Calculated properties

Zr2SSe3, nanosheet, in the unit cell of Mo2SSe3
functional: r2SCAN
remark: doubtful
DOS near E_F (about ±0.2 eV): 0.328 states/eV per atom

BaMgBiCl (P4/nmm, #129), at 1.5 GPa
functional: RPBE
DOS near E_F (about ±0.2 eV): 0.235 states/eV per atom

CrMoN2 (P63/mmc)
functional: PBEsol
DOS near E_F (about ±0.2 eV): 0.601 states/eV per atom

PdNiAu2Sn4 (P-3m1)
functional: vdW-DF-C09
DOS near E_F (about ±0.2 eV): 0.427 states/eV per atom